Simulation summary

a-SiO2 slab with 4.1 surface OH per nm², reaction O-H* + MoO2Cl2 → O-MoO2Cl* + HCl at a full inhibitor layer of phenylphosphonic acid (bound by PhPO3H2 + OH* → PC6H6O3* + H2O; 3.4 per nm²), less one molecule per cell,, 1.45 nm² cell, gas at 10 Pa
functional: transition-state theory on rev-vdW-DF2//r2SCAN+rVV10
remark: not checked against measurements; one patch of a glass that a learned potential made; the slab has a lower form; with estimated vibrations
log10 of the net rate per site in s⁻¹, ignoring competing reactions (250 °C): -3.6
log10 of the net rate per site in s⁻¹, ignoring competing reactions (400 °C): -3.0
log10 of the net rate per site in s⁻¹, ignoring competing reactions (550 °C): -2.6